Simulation summary

According to TASK, an N dangling bond (backed by two Al and one Ga) near the interface of SiO2 on the polar faces of Al0.25Ga0.75N (1.0 Å from the SiO2/N-face Al0.25Ga0.75N(000-1) interface (interface 2), on the Al0.25Ga0.75N side) (remark: one site in one model; shallow levels aren't counted) has a thermodynamically stable charge state for EF at the Al0.25Ga0.75N valence band maximum of 0.00 e and a stable charge state at the CBM of Al0.25Ga0.75N of -1 e.

According to r2SCAN, interstitial H near the interface of Al2O3 on Al0.25Ga0.75N(0001) (5.0 Å into the amorphous Al2O3 from interface 1, the Ga face, (0001), of Al0.25Ga0.75N against Al2O3, bonded to 1 O at charge +1, bonded to 2 Al at charge -1) (remark: one site in one model; shallow levels aren't counted; its depth differs with its charge) has a thermodynamically stable charge state for EF at the Al0.25Ga0.75N valence band maximum of 1 e and a stable charge state at the CBM of Al0.25Ga0.75N of -1 e.